First-principles data

Task: estimate the hybrid DFT (HSE06) result for BiCuF6 (R-3).
Answer: calculated minimum vertical gap between the valence and conduction bands 2.20 eV and calculated band gap in the presence of spin-orbit coupling 2.14 eV

Task: estimate the r2SCAN+rVV10 result for Fr2NaGdI6 (Fm-3m).
Answer: calculated minimum vertical gap between the valence and conduction bands 2.65 eV and calculated band gap in the presence of spin-orbit coupling 2.30 eV

Q: What does hybrid DFT (HSE06) give for C16H12I2N4 (P2_1/c)?
A: The calculated minimum vertical gap between the valence and conduction bands is 2.23 eV, the calculated band gap in the presence of spin-orbit coupling is 2.16 eV and the calculated direct band gap with SOC is 2.18 eV.

Q: What does hybrid DFT (HSE06) give for Ca2PdScO6 (P2_1/c)?
A: The calculated minimum vertical gap between the valence and conduction bands is 0.36 eV.

Task: estimate the hybrid DFT (HSE06) result for Cs2KAmCl6 (Fm-3m).
Answer: calculated minimum vertical gap between the valence and conduction bands 3.20 eV

Q: What does hybrid DFT (HSE06) give for C22H24O4S2 (P-1)?
A: The calculated minimum vertical gap between the valence and conduction bands is 3.40 eV and the calculated band gap in the presence of spin-orbit coupling is 3.29 eV.

Task: estimate the hybrid DFT (HSE06) result for RbPuBr6 (C2/m).
Answer: calculated minimum vertical gap between the valence and conduction bands 1.12 eV

Q: What does hybrid DFT (HSE06) give for La3CeO6 (R-3)?
A: The calculated minimum vertical gap between the valence and conduction bands is 2.30 eV.